{"compound": "Al5N2P3", "space_group": "Imm2, orthorhombic", "method": "r²SCAN", "remark": "without LO-TO splitting", "highest zone-center phonon [cm-1]": 713}